Computed values

powellite (calcium molybdate), uniaxially strained by +3% along [110], zero transverse strain; HSE06 hybrid DFT; lowest optical phonon at the zone centre (negative if imaginary): 117.8 cm⁻¹
Li$_{2}$MgCdBiSb in Pmm2, [001]–[100] shear strain: +3.6%; PET-MAD-S 1.6 (machine-learned potential); lowest optical phonon at the zone centre (negative if imaginary): 54.08 cm⁻¹
TiZrV2Si2 in I4mm; HSE06 hybrid DFT; lowest optical phonon at the zone centre (negative if imaginary): 166.9 cm⁻¹
Na$_{2}$ZnGeTe$_{4}$ in I$\bar{4}$; PET-OMat-S (machine-learned potential); lowest optical phonon at the zone centre (negative if imaginary): 45.34 cm⁻¹
Co-Pt-Pd compound CoPt$_{2}$Pd in P4/mmm; DFT (PBEsol); lowest optical phonon at the zone centre (negative if imaginary): 86.63 cm⁻¹
K2LiScI2Br4 in I4/m, -1.5% biaxial strain in the (110) plane; DFT (PBEsol); lowest optical phonon at the zone centre (negative if imaginary): 15.26 cm⁻¹; mean electronic relative permittivity: 3.947; long-wavelength refractive index (mean over directions): 1.987
ZrSiC$_{2}$ in P3m1; PET-OMAD-S (machine-learned potential); lowest optical phonon at the zone centre (negative if imaginary): 152.9 cm⁻¹
TaNb$_{5}$As$_{2}$P$_{4}$ in Imm2, (001)-plane biaxial strain: -1%; DFT (PBEsol); lowest optical phonon at the zone centre (negative if imaginary): 61.97 cm⁻¹
InGa3PSb3 in P3m1, -1% uniaxial strain along [1-100]; PET-OMAD-S (machine-learned potential); lowest optical phonon at the zone centre (negative if imaginary): 28.47 cm⁻¹
In$_{2}$B$_{2}$P$_{3}$As in P$\bar{4}$m2; HSE06 hybrid DFT; lowest optical phonon at the zone centre (negative if imaginary): 36.64 cm⁻¹
ZnSiAs2 in R3m; HSE12; lowest optical phonon at the zone centre (negative if imaginary): 67.75 cm⁻¹
V-Ru compound V$_{3}$Ru in Immm; HSE06 hybrid DFT; lowest optical phonon at the zone centre (negative if imaginary): 197.4 cm⁻¹
ordered In$_{0.6}$Al$_{0.4}$As$_{0.2}$Sb$_{0.8}$ in R3m, (10$\bar{1}$0)-plane biaxial strain: -1%; SevenNet-0 (machine-learned potential); lowest optical phonon at the zone centre (negative if imaginary): 25.61 cm⁻¹
ordered In$_{0.5}$GaAl$_{0.5}$O$_{3}$ in R$\bar{3}$, (0001) plane strained biaxially by +1.5%, remaining dimensions unchanged; DFT (PBEsol); lowest optical phonon at the zone centre (negative if imaginary): 112.0 cm⁻¹; mean electronic relative permittivity: 4.193; long-wavelength refractive index (mean over directions): 2.048; birefringence (extraordinary less ordinary index): -0.189
PbSnSSe in P2/m, uniaxially strained by -1.5% along [100], zero transverse strain; DFT (PBEsol); lowest optical phonon at the zone centre (negative if imaginary): -29.33 cm⁻¹
Ra2LaMoO6 in Fm-3m, -1.5% biaxial strain in the (001) plane, other dimensions held; DFT (PBEsol); lowest optical phonon at the zone centre (negative if imaginary): -78.47 cm⁻¹
MoPt2-type WPt$_{2}$, (001) plane strained biaxially by +3%, remaining dimensions unchanged; DFT (PBEsol); lowest optical phonon at the zone centre (negative if imaginary): 93.78 cm⁻¹
lanthanum ruthenium silicide LaRuSi$_{3}$ in I4mm; r2SCAN meta-GGA; lowest optical phonon at the zone centre (negative if imaginary): 135.4 cm⁻¹
Ta-Ni-Co compound TaNiCo$_{4}$ in F$\bar{4}$3m; r2SCAN meta-GGA; lowest optical phonon at the zone centre (negative if imaginary): 94.30 cm⁻¹
Ba₂LaO₆Ru in P-1; HSE06 hybrid DFT (remark: not the ground state); lowest optical phonon at the zone centre (negative if imaginary): 43.47 cm⁻¹
hexagonal yttrium disilicide, uniaxially strained by +3.6% along [1$\bar{1}$00], zero transverse strain; HISS; lowest optical phonon at the zone centre (negative if imaginary): 115.4 cm⁻¹
Zr-Ti-Zn compound Zr$_{3}$Ti$_{2}$Zn in P4/mmm; DFT (PBEsol); lowest optical phonon at the zone centre (negative if imaginary): 75.93 cm⁻¹
SrCr2C2 in I4/mmm; DFT (PBEsol); lowest optical phonon at the zone centre (negative if imaginary): 87.46 cm⁻¹
WZ gallium arsenide, (11$\bar{2}$0)-plane biaxial strain: -3%; DFT (PBEsol); lowest optical phonon at the zone centre (negative if imaginary): 43.53 cm⁻¹
germanium disulfide in I$\bar{4}$2d, uniaxial [110] strain of -1.2%; r2SCAN meta-GGA; lowest optical phonon at the zone centre (negative if imaginary): 101.6 cm⁻¹
tin germanide SnGe$_{5}$ in Imm2; r2SCAN meta-GGA; lowest optical phonon at the zone centre (negative if imaginary): 66.74 cm⁻¹
Ag$_{2}$CuAsS$_{4}$ in I$\bar{4}$; r2SCAN meta-GGA; lowest optical phonon at the zone centre (negative if imaginary): 19.80 cm⁻¹
Mg-Y-Ir-Ga compound MgYIr$_{2}$Ga$_{2}$ in P$\bar{3}$m1; HSE06 hybrid DFT; lowest optical phonon at the zone centre (negative if imaginary): 80.06 cm⁻¹
ordered Mg$_{0.2}$Zn$_{0.8}$Se$_{0.6}$Te$_{0.4}$ in R3m, (0001)-plane biaxial strain: +2%; PET-OMat-S (machine-learned potential); lowest optical phonon at the zone centre (negative if imaginary): 31.91 cm⁻¹
magnesium niobium boride MgNb$_{2}$B$_{6}$ in P6/mmm; BEEF-vdW; lowest optical phonon at the zone centre (negative if imaginary): 237.7 cm⁻¹
NbMoB2 in Amm2; PET-OMAD-S (machine-learned potential); lowest optical phonon at the zone centre (negative if imaginary): 204.3 cm⁻¹
AgCuAl6 in Cmmm; PET-OMAD-S (machine-learned potential); lowest optical phonon at the zone centre (negative if imaginary): 87.37 cm⁻¹